Simulation summary

melt-quenched amorphous As31Se69 | a learned potential | density 4.229 g/cm³ | number density 32.772 atoms/nm³ | mean coordination 2.312